First-principles data

DD-r²SCAN gives interstitial W in α-Al2O3 (R-3c) (net spin 2 μB at charge +2 and 1 μB at charge +1) (remark: from an extrapolated curve; such barriers missed their lab check, and real ones can be far lower) a classical capture barrier from the configuration-coordinate curves (electron capture at charge +2) of 1.20 eV.
HISS gives interstitial H near the interface of HfO2 on Si(001) (7.9 Å into the Si from interface 2, the lower (001) face of Si against HfO2, bonded to 2 Si at charge +1, bonded to 1 Si at charge -1) (remark: one site in one model; its depth differs with its charge; the same calculation in HSE06 missed its lab check) a transition level above valence band of Si (+1/-1) of 1.09 eV.
r²SCAN + T-matrix and Boltzmann transport predicts that a Pb_In center in zinc-blende indium arsenide (1×10²⁰ cm⁻³ of defects in the +1 charge state, neglecting phonon-carrier scattering) (remark: this method missed its lab check on dopants that give free carriers; the host's gap nearly or wholly closes in this functional) has a mean phonon-defect scattering rate from the mass change alone (0.5 THz) of 0.047 ns⁻¹, a mean phonon-defect scattering rate from the mass change alone (1 THz) of 2.4 ns⁻¹, a mean phonon-defect scattering rate from the mass change alone (1.5 THz) of 25 ns⁻¹ and a mean phonon-defect scattering rate from the mass change alone (2 THz) of 11 ns⁻¹.
RPBE//rev-vdW-DF2 gives the reaction N2* → 2 N* on Al/Cu-terminated η2-CuAl(001) (axes b < c < a) (remark: the reactant is unbound in this method, so this means little) an activation barrier from the adsorbed reactant of 2.10 eV.
DFT (r2SCAN) predicts that a Ga atom (bonded to 4 O; 3.12 Å from the defect) at interstitial H (charge +1; as a hydroxyl; nearest metals Ga at 2.4 Å, Zn at 2.5 Å, Ga at 3.1 Å, Ga at 3.2 Å and Ga at 3.3 Å) in non-crystalline In–Ga–Zn oxide with [In]:[Ga]:[Zn] = 1:4:1 (remark: such values missed their lab check; a learned potential made the glass; includes a lasting rearrangement of the glass) has a quadrupole coupling C_Q of ⁷¹Ga of -18.2 MHz and a field-gradient asymmetry η of 0.60.
DFT (r2SCAN) predicts that a Sn_Zn center in zinc-blende ZnTe (total magnetic moment 1 μB for q = +1 and 0 μB for q = 0) (remark: such values missed their lab check) has an emission width at 0 K (electron capture at charge +1) of 0.14 eV and an emission width at 0 K (hole capture at charge 0) of 0.13 eV.
r²SCAN+rVV10 predicts that (111)-oriented polar orthorhombic ZrO2 (space group Pca2_1) between short-circuited (0001)-oriented ruthenium electrodes (6 cation planes thick, hcp Ru strained to fit the film, abrupt single-domain model, polarization counted from cubic fluorite, polarized from bottom to top, with one O vacancy just above cation plane 1 from the bottom (by its place in the cubic fluorite), on a site that is threefold in the bulk, one per 46 Å², neutral cell, planes counted from the interface that the polarization points away from) (remark: not checked against measurements; the vacancy moved to another sort of site, and these values are for that one) has a defect-induced band shift relative to the Fermi level in cation plane 1 of -0.03 eV, a defect-induced band shift relative to the Fermi level in cation plane 2 of -0.12 eV, a defect-induced band shift relative to the Fermi level in cation plane 3 of -0.08 eV, a defect-induced band shift relative to the Fermi level in cation plane 4 of -0.04 eV, a defect-induced band shift relative to the Fermi level in cation plane 5 of -0.02 eV and a defect-induced band shift relative to the Fermi level in cation plane 6 of 0.01 eV.
DFT (r2SCAN) gives C_O–Sn_Hf in monoclinic hafnia (P21/c, #14) (O site in a shell of 4 Hf, mean radius 2.20 Å, charge states 0 and -1 with net moments of 2 μB and 1 μB respectively, the 0 state being metastable) (remark: one charge is never the lowest (negative U)) a mass-weighted displacement ΔQ between the charge states (0/-1) of 2.51 amu^½ Å and a largest displacement of an atom between the charge states (0/-1) of 0.10 Å.